According to DFT-HSE06, a (010)-cut slab of Ca$_3$Pd (ca. 10 Å thick, outermost calcium exchanged for barium) has a theoretical band gap of 0.00 eV. At the DFT-HSE06 level, rhombohedral silver indium selenide (AgInSe$_2$) (No. 166) shows a density of states within about 0.4 eV of the Fermi level of 0.230 states/eV per atom. According to DFT (LDA), the tetragonal U$_2$Co$_2$In(100) surface (No. 127) (14.6-Å-thick slab) has a net magnetic moment of 0.20 μB/atom. According to DFT-PBEsol, the orthorhombic Sc$_6$Ru$_5$Co(001) surface (No. 71) (20.0-Å-thick slab) has a density of states within about 0.2 eV of the Fermi level of 0.885 states/eV per atom. At the DFT-r2SCAN level, the (11-20) surface of K4NaAt5 (R-3m) (5.0 Å film) shows a surface energy of 0.17 J/m2. According to DFT-r2SCAN, Se replacing As (next to 1 Al and 3 Ga) in trigonal InGaAlAs$_3$ (No. 156) (substituted fraction x = 1/12) has a lattice constant a of 4.138 Å, a lattice constant c of 10.11 Å, a mean distance from the doped site to its 4 nearest neighbours of 2.597 Å and a change in volume per atom of 1.475 %. According to optB88-vdW, a neutral Al-on-Ga antisite in tetragonal ordered SrGa$_{0.5}$Al$_{3.5}$ (No. 115) (relative to the pure elements, supercell of 40 atoms) (remark: doubtful: it includes the strain energy of another functional's geometry) has a formation energy of 0.10 eV. According to LDA+SOC, CeRh2Ge2 (I4/mmm) (remark: doubtful) has a net magnetic moment of 0.05 μB/atom.